First-principles data

Task: estimate the r2SCAN+rVV10 on rescaled PBEsol geometries result for the (223) surface of Ir [Fm-3m] (unreconstructed, vicinal to (111)) (remark: not checked against measurements).
Answer: surface formation energy 3.20 J/m2

Q: What does r2SCAN+rVV10 give for the 6-cation-layer rutile (P42/mnm) TiO2(100) slab in vacuum (at -2% biaxial strain, bare) (remark: not checked against measurements)?
A: The surface formation energy (mean of both faces, relative to the equally strained crystal) is 1.20 J/m2 and the unsigned vacuum potential jump ΔV_vac between opposite faces is 0.01 eV.

Q: What does optB88-vdW//rev-vdW-DF2 give for the (111) surface of cubic RuSi [#221] (outer planes as cut: Si/Ru/Si/Ru at depths of 0.0/0.8/1.7/2.5 Å) (remark: not checked against measurements)?
A: The surface formation energy (at mid-range chemical potentials) is 1.89 J/m2.

Task: estimate the LDA on r2SCAN+rVV10 geometries result for a free-standing (011) slab of polar orthorhombic (Pca21) ZrO2 with 12 cation layers (polar axis c, with 1 × (OH⁻ added on the positive face and H⁺ added on the negative face) per 38 Å² cell) (remark: not checked against measurements).
Answer: surface formation energy (mean of both faces, relative to the crystal and free H2O at 0 K) 1.21 J/m2, excess energy over the bulk monoclinic (P21/c) polymorph and free H2O molecules at 0 K 278.9 meV per cation and energy of the uncleaved crystal above the bulk monoclinic phase (space group P21/c) 40.1 meV per cation

Q: What does r2SCAN on r2SCAN+rVV10 geometries give for a free-standing Hf0.5Zr0.5O2 slab (parent phase: antipolar orthorhombic Pbca, orientation: (010), cation layers: 6) (indexed on a 10.0 × 5.2 × 5.1 Å cell, Hf and Zr in alternate planes, at +1.5% biaxial strain, bare) (remark: not checked against measurements)?
A: The surface formation energy (mean of both faces, relative to the equally strained crystal) is 1.68 J/m2, the relative energy (unstrained monoclinic P21/c bulk taken as zero) is 510.2 meV per cation, the energy of the bulk counterpart under the same strain above the strain-free bulk P21/c phase is 53.8 meV per cation and the unsigned vacuum potential jump ΔV_vac between opposite faces is 0.04 eV.

Task: estimate the RPBE//rev-vdW-DF2 result for the (021) surface of orthorhombic ScSi [#63] (outer planes as cut: Si/Sc/Sc/Si at depths of 0.0/1.1/1.3/2.4 Å, axes: 4.0 × 9.9 × 3.7 Å) (remark: not checked against measurements).
Answer: surface formation energy 1.45 J/m2

Q: What does rev-vdW-DF2 give for the (111) surface of orthorhombic SiTi [#62] (outer planes as cut: Si/Si/Ti/Si at depths of 0.0/0.3/1.0/1.1 Å, axes: 6.5 × 3.6 × 5.0 Å) (remark: not checked against measurements)?
A: The surface formation energy (at mid-range chemical potentials) is 2.01 J/m2, the surface formation energy (Si-poor limit) is 2.09 J/m2 and the surface formation energy (Si-rich limit) is 1.93 J/m2.

Task: estimate the LDA on r2SCAN+rVV10 geometries result for a free-standing (101) slab of polar orthorhombic (Pca21) HfO2 with 6 cation layers (polar axis c, with 1 × (F⁻ added on the positive face and O replaced by F on the negative face) per 36 Å² cell) (remark: not checked against measurements).
Answer: surface formation energy (mean of both faces, relative to the crystal and free HF and H2O at 0 K) 1.25 J/m2, relative energy (references: monoclinic P21/c bulk, free HF and free H2O, 0 K) 523.2 meV per cation, energy of the uncleaved crystal above the bulk monoclinic phase (space group P21/c) 48.6 meV per cation, energy change relative to the clean slab per surface charge pair added, with HF uptake and H2O release (negative if favourable) -4.272 eV and E_vac at the face with positive polarisation charge referenced to E_vac at the face with negative polarisation charge -0.40 eV

Q: What does r2SCAN+rVV10 on rescaled PBEsol geometries give for the (112) surface of NiSi2 (fluorite structure, unreconstructed, terrace ending in a whole Si-Ni-Si layer, vicinal to (111), third lowest-energy edge termination in PBEsol at midway chemical potentials, whose least coordinated atom is Ni with 4 neighbours, with 1 fewer Si atom per period than the crystal and its terraces would have) (remark: not checked against measurements)?
A: The surface formation energy (chemical potentials midway between the pure elements' limits) is 1.74 J/m2.

Q: What does rev-vdW-DF2 give for the (110) surface of orthorhombic PtSi [#62] (outer planes as cut: Pt2/Si/Si/Pt at depths of 0.0/0.6/1.0/1.5 Å, axes: 5.7 × 3.6 × 6.0 Å) (remark: not checked against measurements)?
A: The surface formation energy (at mid-range chemical potentials) is 1.71 J/m2, the surface formation energy (Si-poor limit) is 1.61 J/m2 and the surface formation energy (Si-rich limit) is 1.82 J/m2.

Task: estimate the rev-vdW-DF2 result for the (211) surface of tetragonal Al3Nb [#139] (outer planes as cut: Al/Al/Nb/Al at depths of 0.0/0.4/0.8/1.3 Å, axes: 3.8 × 3.8 × 8.6 Å) (remark: not checked against measurements).
Answer: surface formation energy (at mid-range chemical potentials) 2.27 J/m2, surface formation energy (Al-poor limit) 2.33 J/m2 and surface formation energy (Al-rich limit) 2.22 J/m2

Q: What does r2SCAN+rVV10//rev-vdW-DF2 give for the (201) surface of orthorhombic NiSi [#62] (outer planes as cut: Si/Ni/Si/Ni at depths of 0.0/0.4/0.5/0.6 Å, axes: 5.2 × 3.4 × 5.6 Å) (remark: not checked against measurements)?
A: The surface formation energy is 2.63 J/m2.

Task: estimate the optB88-vdW//rev-vdW-DF2 result for the (100) surface of orthorhombic Rh2Si [#62] (outer planes as cut: Si/Rh/Rh/Rh at depths of 0.0/0.3/1.1/1.3 Å, axes: 5.5 × 3.9 × 7.4 Å) (remark: not checked against measurements).
Answer: surface formation energy 2.37 J/m2

Q: What does r2SCAN+rVV10//rev-vdW-DF2 give for the (0001) surface of Ni2Al3 [P-3m1] (outer planes as cut: Al/Ni/Al/Al at depths of 0.0/0.7/1.7/3.2 Å, axes: 4.0 × 4.0 × 4.9 Å) (remark: not checked against measurements)?
A: The surface formation energy (at mid-range chemical potentials) is 2.31 J/m2.

Q: What does RPBE//rev-vdW-DF2 give for the (10-10) surface of hexagonal Pd2Si [#189] (outer planes as cut: Pd2Si/Pd/Si/Pd at depths of 0.0/1.5/1.9/2.2 Å) (remark: not checked against measurements)?
A: The surface formation energy is 1.16 J/m2.

Task: estimate the one-shot HSE06 on r2SCAN+rVV10 orbitals and geometries result for an isolated slab of 4 cation layers cleaved from bulk α-Ga2O3 (corundum, R-3c) along the (0001) plane (indexed on a 5.0 × 5.0 × 13.4 Å cell, bare) (remark: not checked against measurements).
Answer: surface formation energy (mean of both faces) 1.07 J/m2, energy relative to the bulk β (C2/m) phase 432.0 meV per cation and energy of the crystal that it was cut from relative to the bulk β (C2/m) phase 72.4 meV per cation

Task: estimate the rev-vdW-DF2 result for the (111) surface of orthorhombic HfSi [#62] (outer planes as cut: Hf/Si/Hf/Hf at depths of 0.0/0.1/0.4/0.7 Å, axes: 6.9 × 3.8 × 5.2 Å) (remark: not checked against measurements).
Answer: surface formation energy (at mid-range chemical potentials) 2.36 J/m2, surface formation energy (Si-poor limit) 2.23 J/m2 and surface formation energy (Si-rich limit) 2.49 J/m2

Q: What does LDA on rescaled PBEsol geometries give for the (11-28) surface of hexagonal Co [#194] (unreconstructed, vicinal to (0001)) (remark: not checked against measurements)?
A: The surface formation energy is 3.27 J/m2.
In the lab, Co (phase not stated) shows a mean surface energy of 2.282 J/m² (high temperature, printed temperature unit doubtful).

Task: estimate the RPBE//rev-vdW-DF2 result for the (211) surface of cubic AlRu [#221] (remark: not checked against measurements).
Answer: surface formation energy 2.35 J/m2

Q: What does rev-vdW-DF2 give for the (110) surface of tetragonal Al2Cu [#140] (outer planes as cut: Al/Cu2/Al/Al2 at depths of 0.0/0.8/1.6/2.9 Å, axes: 6.0 × 6.0 × 4.9 Å) (remark: not checked against measurements)?
A: The surface formation energy (at mid-range chemical potentials) is 1.26 J/m2, the surface formation energy (Al-poor limit) is 1.24 J/m2 and the surface formation energy (Al-rich limit) is 1.29 J/m2.

Task: estimate the PBEsol on r2SCAN+rVV10 geometries result for the 6-cation-layer rutile (P42/mnm) GeO2(101) slab in vacuum (2×1 cell, with 1 NH3 taken up on each face per 46 Å² cell) (remark: not checked against measurements).
Answer: surface formation energy (mean of both faces, relative to the crystal and free NH3 at 0 K) 1.02 J/m2, energy above the bulk rutile polymorph (P42/mnm) plus free NH3 at 0 K 244.9 meV per cation and adsorption energy per NH3 relative to the bare film (negative if favorable) -1.709 eV

Q: What does rev-vdW-DF2 give for the (101) surface of orthorhombic IrSi [#62] (outer planes as cut: Si/Si/Si/Si at depths of 0.0/0.5/1.5/2.1 Å, axes: 5.6 × 3.3 × 6.3 Å) (remark: not checked against measurements; the surface reconstructs far from this termination)?
A: The surface formation energy (at mid-range chemical potentials) is 3.00 J/m2, the surface formation energy (Si-poor limit) is 3.44 J/m2 and the surface formation energy (Si-rich limit) is 2.56 J/m2.